[r2SCAN meta-GGA] orthorhombic AlGaO2 (No. 46): volume = 12.7 Å^3/atom
[GW (G0W0@r2SCAN)] Y4O4S3 (Amm2), start: r²SCAN: calculated bandgap energy = 3.60 eV